Computed values

formula; case; functional; remark; enthalpy of reaction at 298 K [eV]
reaction Co(acac)3(g) + 2 SiHCl3(g) + 21/2 H2(g) → CoSi2(s) + 2 CH3CCH(g) + 9/2 C2H4(g) + 6 HCl(g) + 6 H2O(g); acac: acetylacetonate; ωB97M-V with measured sublimation enthalpies and rev-vdW-DF2's formation energy of the solid; this method missed its lab check; 6.33
WCl6(gas) + 2 NH3(gas) → W(solid) + N2(gas) + 6 HCl(gas); -; ωB97M(2) with measured sublimation enthalpies; the same calculation in ωB97M-V missed its lab check; 1.28
the reaction 1/4 [Al(N(CH3)2)3]2(g) + Cu(P(CH3)3)Cp(g) → Cu(s) + 1/2 Al(N(CH3)2)2Cp(g) + 1/2 CpH(g) + P(CH3)3(g) + 1/2 CH3NCH2(g); -; ωB97M-V with measured sublimation enthalpies; this method missed its lab check; 0.89
reaction 7/3 Al(C2H5)3(g) + RuCl4(g) → RuAl(s) + 4/3 AlCl3(g) + 7 C2H4(g) + 7/2 H2(g); -; CCSD(T) with measured sublimation enthalpies and rev-vdW-DF2's formation energy of the solid; -; -3.07
overall deposition reaction MoF6(g) + 7/2 SiH2I2(g) → MoSi2(s) + 3/2 SiF4(g) + 7 HI(g); -; ωB97M-V with measured sublimation enthalpies and rev-vdW-DF2's formation energy of the solid; this method missed its lab check; -5.95